{"compound": "BaRh5Si3", "space_group": "Cmcm", "method": "r2SCAN meta-GGA", "minimum rhodium–silicon bond distance d_min [Å]": 2.33, "minimum barium–silicon bond distance d_min [Å]": 3.41}